Calculated properties

We ran DFT-PBEsol on SrLaFe (Cmcm) and found that its mean atomic volume is 31.4 Å³/atom.
We ran DFT-HSE06 on AsCuGa2S2 (I-4m2) and found that its mean atomic volume is 20.3 Å³/atom.
When SiTa (Cmcm) is calculated with WC (remark: doubtful: it includes the strain energy of another functional's geometry), the enthalpy of formation is -0.45 eV per atom.
When ordered Ti0.25Zr0.75S0.25Se1.75 (P3m1) is calculated with r2SCAN+rVV10 (remark: doubtful: it includes the strain energy of another functional's geometry), the enthalpy of formation is -1.53 eV per atom.